Computed values

A Si dangling bond (backed by three Si, a centre of the Pb family) near the interface of HfO2/SiO2 stack on Si(110) (0.7 Å into the Si from interface 1, the upper (110) face of Si against SiO2, total charge 0, reaction: Si• + H2 → Si-H + H) was studied in r²SCAN (remark: one path at one site in one model; the end was held apart, and is no minimum; the same calculation in HSE06 missed its lab check), where its energy of the reaction-path end point relative to the neutral dangling bond and H2 at infinite separation equals 1.20 eV.